First-principles data

Q: What does MS1 give for tetragonal YRuRh₂C in P4/mmm?
A: The volume is 14.2 Å³/atom.

Q: What does MACE-MPA-0 (machine-learned potential) give for tetragonal Mg₂Y₆Ga₃Si in I4mm (-2.4% biaxial strain in (001), no Poisson relaxation)?
A: The energy relative to the unstrained cell is 10.52 meV/atom and the mean in-plane stress, positive in tension is -3.048 GPa.

Task: estimate the HSE06 result for monoclinic ordered Mo₀.₅W₀.₅Se₃ in C2/m.
Answer: calculated band gap 0.00 eV

Task: estimate the PBEsol result for zinc-blende BeS in F-43m (+1.5% biaxial strain in the (001) plane).
Answer: lowest optical phonon at the zone centre (negative if imaginary) 563.5 cm⁻¹

Task: estimate the PET-OMAD-S (machine-learned potential) result for rhombohedral ordered Ge₀.₁₂₅Si₀.₈₇₅ in R3 (remark: without LO-TO splitting).
Answer: highest zone-center phonon frequency 456 cm-1

Task: estimate the r2SCAN result for orthorhombic ordered Ga₀.₅Al₀.₅N in Pmc2₁ (under biaxial strain of -1% in the (001) plane).
Answer: lattice constant a 3.116 Å, lattice constant b 5.387 Å, lattice constant c 5.120 Å, density 4.820 g/cm³, mean distance to the nearest neighbour 1.890 Å and shortest distance from N to its first shell of neighbours 1.874 Å

Task: estimate the PET-MAD-S 1.6 (machine-learned potential) result for cubic IrAsTe in P2₁3.
Answer: formation energy -0.50 eV/atom

Q: What does MACE-MPA-0 (machine-learned potential) give for monoclinic ordered In₀.₅Ga₀.₅S in P2₁/m?
A: The shear modulus (Hill average) is 4.91 GPa, the Young's modulus (Hill average) is 12.72 GPa, the Poisson's ratio (Hill average) is 0.294, the longitudinal speed of sound in a polycrystal is 2.240 km/s, the transverse speed of sound in a polycrystal is 1.210 km/s and the elastic Debye temperature is 128.3 K.

Task: estimate the r2SCAN+rVV10 result for hexagonal ScHfO₂ in P6₃/mmc (at the lattice parameters of ScHfN₂).
Answer: density of states within about 0.2 eV of the Fermi level 0.422 states/eV per atom

Task: estimate the WC result for tetragonal HfZrN₂O in I4mm.
Answer: calculated smallest direct gap 1.994 eV

Measurements on Ag (Fm-3m) find a plasma energy of 9.2 eV (Drude plasma energy) and a plasma energy of 9.1 eV (300 K, infrared Drude fit). Measurements on Ag (phase not stated) find a plasma energy of 9.01 eV (Drude fit to measurements, epsilon infinity taken as 1).
Q: What does r2SCAN give for rhombohedral silver in R3̄m?
A: The density of states within about 0.2 eV of the Fermi level is 0.270 states/eV per atom, the Drude plasma energy (mean over directions) is 9.177 eV, the Drude plasma energy (in the basal plane) is 9.154 eV, the Drude plasma energy (along c) is 9.223 eV, the resistivity times mean free path, ρλ (mean over directions) is 8.595 10⁻¹⁶ Ω m² and the resistivity times mean free path, ρλ (in the basal plane) is 8.484 10⁻¹⁶ Ω m².

Q: What does r2SCAN give for monoclinic TaVSi₂ in P2/m?
A: The formation energy is -0.25 eV/atom.